First-principles data

Formula & Case & Method & Length of the Si–O bond at the defect center in a supercell of 64 lattice sites with single-k-point sampling [Å] \\
\hline
zinc-blende indium phosphide & Si–O complex (SiIn–OP), charge state 0, Cs symmetry & HSE06 at r²SCAN's lattice & 1.611 \\